PBE+D3(BJ) run on In2SeS (P3m1, No. 156), 2D sheet, number of layers: 2 finished: harmonic average of the effective mass of holes over crystal directions = 3.204 m_e
GGA-PBEsol run on Al5YN6 (C2/m, No. 12) finished: harmonic average of the effective mass of holes over crystal directions = 0.484 m_e
PW91 run on KAuCl4 (I4/mcm) (remark: doubtful) finished: harmonic average of the effective mass of holes over crystal directions = 2.970 m_e
LDA run on Ga3Al3P2As3Sb (Cm, No. 8) finished: harmonic average of the effective mass of holes over crystal directions = 0.201 m_e
PBE+U run on SnTiZrBa3O9 (Amm2, No. 38) (remark: doubtful) finished: harmonic average of the effective mass of holes over crystal directions = 1.354 m_e
GGA-PBEsol run on NaLi2Sc3N3Cl3 (Cm) (remark: doubtful) finished: harmonic average of the effective mass of holes over crystal directions = 4.714 m_e
GGA-PBE run on InScN2 (P3m1, No. 156) (remark: doubtful) finished: harmonic average of the effective mass of holes over crystal directions = 0.568 m_e
PBE+D3(BJ) run on AgScP2S6 (P-31c, No. 163) finished: harmonic average of the effective mass of holes over crystal directions = 1.613 m_e
revTPSS run on Re2RbCsN4F4 (C2, No. 5) (remark: doubtful) finished: harmonic average of the effective mass of holes over crystal directions = 0.572 m_e
PBEsol+D3(BJ) run on Al2PAs (R3m, No. 160) finished: harmonic average of the effective mass of holes over crystal directions = 0.275 m_e
GGA-PBE run on Zr2HfGeO8 (Pmmm, No. 47) finished: harmonic average of the effective mass of holes over crystal directions = 2.040 m_e
GGA-PBEsol run on SnMg2SiN4 (I-4, No. 82) finished: harmonic average of the effective mass of holes over crystal directions = 1.067 m_e, modulus of rigidity (Hill average) = 76.20 GPa, Young's modulus E in the Hill approximation = 195.7 GPa, C11 = 225.5 GPa, C12 = 101.7 GPa
r²SCAN run on SnTiZrPb3O9 (Pm, No. 6) (remark: doubtful) finished: harmonic average of the effective mass of holes over crystal directions = 0.803 m_e
PBE+D3(BJ) run on In4Se3S (Cm, No. 8), 2D sheet, 1-layer-thick film finished: harmonic average of the effective mass of holes over crystal directions = 3.565 m_e
revPBE+D3 run on Sb2Te3 (R-3m, No. 166), 2D sheet, 1-layer-thick film finished: harmonic average of the effective mass of holes over crystal directions = 0.257 m_e
r²SCAN run on Al4AsSb3 (R3m) finished: harmonic average of the effective mass of holes over crystal directions = 0.218 m_e
GGA-PBEsol run on Zn3Cd2MgO6 (R3, No. 146) finished: harmonic average of the effective mass of holes over crystal directions = 0.404 m_e, ΔE_mix vs. P3m1 MgZnO2 and P3m1 CdZnO2 = -3.100 meV/atom
r2SCAN+rVV10 run on Cs4Ag2SbBi (Amm2, No. 38) finished: harmonic average of the effective mass of holes over crystal directions = 1.544 m_e
PBEsol+D3 run on MgSn3O4 (I4mm) finished: harmonic average of the effective mass of holes over crystal directions = 0.744 m_e
GGA-PBE run on GaAlSc2InYN6 (C2, No. 5) finished: harmonic average of the effective mass of holes over crystal directions = 0.424 m_e, ΔE_mix vs. C2 YInSc2Al2N6 and C2 YInSc2Ga2N6 = -2.591 meV/atom
LDA run on Ga3AlIn4S3Se5 (Pm, No. 6) finished: harmonic average of the effective mass of holes over crystal directions = 0.191 m_e, ΔE_mix vs. Pm In4Ga4S3Se5 and Pm In4Al4S3Se5 = -0.716 meV/atom
WC run on TiZrSrBaO6 (F-43m, No. 216) (remark: doubtful) finished: harmonic average of the effective mass of holes over crystal directions = 1.198 m_e
PBE+D3 run on SiS2 (P21/c, No. 14), 2D sheet, number of layers: 2 finished: harmonic average of the effective mass of holes over crystal directions = 1.224 m_e
LDA run on Al4Cd2Se3S5 (Cm, No. 8) (remark: doubtful) finished: harmonic average of the effective mass of holes over crystal directions = 0.583 m_e